1. Co/Si-terminated CoSi2(110) with one Co atom 3.8 Å below the surface replaced by O, oxygen relaxes away from the ideal site: rev-vdW-DF2 (remark: this method missed its lab check on pure metals) substitution energy (O taken from gaseous H2O minus H2, Co returned to ferromagnetic solid Co) 1.79 eV
2. Al/Rh-terminated RhAl(110) with one Rh atom 4.3 Å below the surface replaced by P: RPBE on rescaled rev-vdW-DF2 geometries (remark: the same calculation in rev-vdW-DF2 missed its lab check on pure metals) substitution energy (P taken from gaseous PH3 minus 3/2 H2, Rh returned to solid Rh) 3.57 eV
3. Ni/Si-terminated NiSi(010) with one Si atom 1.6 Å below the surface replaced by N, unit cell with b < a < c, N leaves the site during geometry optimization: r2SCAN+rVV10 on rescaled rev-vdW-DF2 geometries (remark: the same calculation in rev-vdW-DF2 missed its lab check on pure metals; metastable, as a structure with a displaced host atom lies lower) substitution energy (N taken from gaseous NH3 minus 3/2 H2, Si returned to solid Si) 2.29 eV, segregation energy (from the like site 5.0 Å deep, negative if this site is favored) -1.63 eV
4. N_Si in the topmost plane of tetragonal MoSi2(112) (Si termination), nitrogen relaxes away from the ideal site: rev-vdW-DF2 (remark: this method missed its lab check on pure metals) substitution energy (N taken from gaseous NH3 minus 3/2 H2, Si returned to solid Si) 1.74 eV, segregation energy (from the like site 4.4 Å deep, negative if this site is favored) -2.07 eV
5. substitutional Sn at a site 4.6 Å below the W(100) surface: RPBE on rescaled rev-vdW-DF2 geometries (remark: the same calculation in rev-vdW-DF2 missed its lab check on pure metals) substitution energy (Sn taken from solid α-Sn, W returned to solid W) 2.27 eV
6. substitutional Ta at the Al site 2.7 Å below the Al-terminated γ-TiAl(110) surface, Miller indices in the 4-atom cell setting: RPBE on rescaled rev-vdW-DF2 geometries (remark: the same calculation in rev-vdW-DF2 missed its lab check on pure metals) substitution energy (Ta taken from solid Ta, Al returned to solid Al) 1.08 eV, segregation energy (from the like site 5.5 Å deep, negative if this site is favored) 0.08 eV
7. substitutional W at a site 2.2 Å below the Nb(110) surface: rev-vdW-DF2 (remark: this method missed its lab check on pure metals) substitution energy (W taken from solid W, Nb returned to solid Nb) -0.09 eV, segregation energy (from the like site 4.6 Å deep, negative if this site is favored) 0.04 eV
8. substitutional Sc on one Si site 3.1 Å below the Si-terminated C54-TiSi2(111) surface, indices refer to a cell with a < b < c: RPBE on rescaled rev-vdW-DF2 geometries (remark: the same calculation in rev-vdW-DF2 missed its lab check on pure metals; the clean surface is partly reconstructed) substitution energy (Sc taken from solid Sc, Si returned to solid Si) 0.65 eV, segregation energy (from the like site 4.4 Å deep, negative if this site is favored) -0.36 eV
9. P in place of one Co atom in the top plane of the ferromagnetic Co(0001) surface: BEEF-vdW on rescaled rev-vdW-DF2 geometries (remark: the same calculation in rev-vdW-DF2 missed its lab check on pure metals) substitution energy (P taken from gaseous PH3 minus 3/2 H2, Co returned to ferromagnetic solid Co) -1.60 eV, segregation energy (from the like site 4.0 Å deep, negative if this site is favored) -0.98 eV
10. Sn incorporated at one Si lattice site lying 4.2 Å under the mixed Ru/Si termination of CsCl-type RuSi(110): RPBE on rescaled rev-vdW-DF2 geometries (remark: the same calculation in rev-vdW-DF2 missed its lab check on pure metals) substitution energy (Sn taken from solid α-Sn, Si returned to solid Si) 2.33 eV
11. Cl in place of one Ru atom 2.3 Å below the Ru(10-11) surface: BEEF-vdW on rescaled rev-vdW-DF2 geometries (remark: the same calculation in rev-vdW-DF2 missed its lab check on pure metals) substitution energy (Cl taken from gaseous HCl minus ½ H2, Ru returned to solid Ru) 4.68 eV, segregation energy (from the like site 4.4 Å deep, negative if this site is favored) 0.18 eV
12. substitutional W at a site 5.2 Å below the Rh(110) surface: rev-vdW-DF2 (remark: this method missed its lab check on pure metals) substitution energy (W taken from solid W, Rh returned to solid Rh) -1.11 eV
13. I substituting for one Ni atom 2.0 Å beneath the (111) surface of ferromagnetic Ni: rev-vdW-DF2 (remark: this method missed its lab check on pure metals) substitution energy (I taken from gaseous HI minus ½ H2, Ni returned to ferromagnetic solid Ni) 2.20 eV, segregation energy (from the like site 4.0 Å deep, negative if this site is favored) 0.03 eV
14. As in place of one Ir atom 2.3 Å below the Al/Ir-terminated IrAl(110) surface: rev-vdW-DF2 (remark: this method missed its lab check on pure metals) substitution energy (As taken from gaseous AsH3 minus 3/2 H2, Ir returned to solid Ir) 1.83 eV, segregation energy (from the like site 4.4 Å deep, negative if this site is favored) -0.86 eV
15. Pt_Si in WSi2(112) (tetragonal phase, Si termination, depth 4.4 Å): rev-vdW-DF2 (remark: this method missed its lab check on pure metals) substitution energy (Pt taken from solid Pt, Si returned to solid Si) 1.87 eV
16. H substituting for one Ru atom at a depth of 1.3 Å in Al-terminated RuAl(100), H sits at the side of the vacancy, whose formation is included: rev-vdW-DF2 (remark: this method missed its lab check on pure metals) substitution energy (H taken from gaseous ½ H2, Ru returned to solid Ru) 1.34 eV, segregation energy (from the like site 4.3 Å deep, negative if this site is favored) -0.06 eV
17. Cu in place of one Mo atom in the top plane of the Mo(111) surface: rev-vdW-DF2 (remark: this method missed its lab check on pure metals) substitution energy (Cu taken from solid Cu, Mo returned to solid Mo) -0.27 eV
18. magnesium substituted for one silicon atom 4.2 Å beneath the silicon-terminated (011) surface of RhSi with the MnP-type structure, axes chosen so that b < a < c: BEEF-vdW on rescaled rev-vdW-DF2 geometries (remark: the same calculation in rev-vdW-DF2 missed its lab check on pure metals) substitution energy (Mg taken from solid Mg, Si returned to solid Si) 1.43 eV
19. substitutional Mg on one Si site 4.5 Å below the Si-terminated IrSi(011) surface, axes chosen so that b < a < c: r2SCAN+rVV10 on rescaled rev-vdW-DF2 geometries (remark: the same calculation in rev-vdW-DF2 missed its lab check on pure metals; a whole plane shifted sideways, so it may depend on the slab's size) substitution energy (Mg taken from solid Mg, Si returned to solid Si) 1.76 eV
20. Ta substituting for one Ni atom at a depth of 0.7 Å in Si-terminated NiSi2(111): r2SCAN+rVV10 on rescaled rev-vdW-DF2 geometries (remark: the same calculation in rev-vdW-DF2 missed its lab check on pure metals) substitution energy (Ta taken from solid Ta, Ni returned to ferromagnetic solid Ni) 1.94 eV
21. Ti in place of one Ir atom 4.4 Å below the Ir(111) surface: RPBE on rescaled rev-vdW-DF2 geometries (remark: the same calculation in rev-vdW-DF2 missed its lab check on pure metals) substitution energy (Ti taken from solid Ti, Ir returned to solid Ir) -2.60 eV
22. Ir_Cu in the outermost atomic layer of Cu(111): RPBE on rescaled rev-vdW-DF2 geometries (remark: the same calculation in rev-vdW-DF2 missed its lab check on pure metals) substitution energy (Ir taken from solid Ir, Cu returned to solid Cu) 0.49 eV, segregation energy (from the like site 4.1 Å deep, negative if this site is favored) 0.30 eV
23. Co/Si-terminated CoSi(100) with one Co atom 0.1 Å below the surface replaced by As: rev-vdW-DF2 (remark: this method missed its lab check on pure metals; the clean slab may be magnetic; metastable, as the impurity lies lower away from the site) substitution energy (As taken from gaseous AsH3 minus 3/2 H2, Co returned to ferromagnetic solid Co) -0.46 eV
24. Al/Sc-terminated Al3Sc(111) with one Al atom 2.5 Å below the surface replaced by Ru: r2SCAN+rVV10 on rescaled rev-vdW-DF2 geometries (remark: the same calculation in rev-vdW-DF2 missed its lab check on pure metals) substitution energy (Ru taken from solid Ru, Al returned to solid Al) -0.10 eV, segregation energy (from the like site 4.9 Å deep, negative if this site is favored) 0.04 eV
25. Ru in place of one Ti atom 1.3 Å below the Al-terminated Al3Ti(110) surface: BEEF-vdW on rescaled rev-vdW-DF2 geometries (remark: the same calculation in rev-vdW-DF2 missed its lab check on pure metals) substitution energy (Ru taken from solid Ru, Ti returned to solid Ti) -0.27 eV, segregation energy (from the like site 4.0 Å deep, negative if this site is favored) -0.01 eV
26. substitutional Pt on one Si site 1.9 Å below the Si-terminated PtSi(011) surface, axes chosen so that b < a < c: RPBE on rescaled rev-vdW-DF2 geometries (remark: the same calculation in rev-vdW-DF2 missed its lab check on pure metals) substitution energy (Pt taken from solid Pt, Si returned to solid Si) 1.05 eV, segregation energy (from the like site 5.1 Å deep, negative if this site is favored) -0.03 eV
27. Al/Ni-terminated NiAl(110) with one Ni atom 2.1 Å below the surface replaced by Pt: BEEF-vdW on rescaled rev-vdW-DF2 geometries (remark: the same calculation in rev-vdW-DF2 missed its lab check on pure metals) substitution energy (Pt taken from solid Pt, Ni returned to ferromagnetic solid Ni) -0.51 eV, segregation energy (from the like site 4.2 Å deep, negative if this site is favored) -0.11 eV
28. Ge in place of one Cu atom 1.0 Å below the Al-terminated θ-CuAl2(001) surface, Ge relaxes off the site: r2SCAN+rVV10 on rescaled rev-vdW-DF2 geometries (remark: the same calculation in rev-vdW-DF2 missed its lab check on pure metals) substitution energy (Ge taken from solid Ge, Cu returned to solid Cu) 0.60 eV, segregation energy (from the like site 3.5 Å deep, negative if this site is favored) -0.84 eV
29. S substituting for one Nb atom at a depth of 4.1 Å in Si-terminated NbSi2(10-12), sulfur relaxes away from the ideal site: RPBE on rescaled rev-vdW-DF2 geometries (remark: the same calculation in rev-vdW-DF2 missed its lab check on pure metals) substitution energy (S taken from gaseous H2S minus H2, Nb returned to solid Nb) 4.44 eV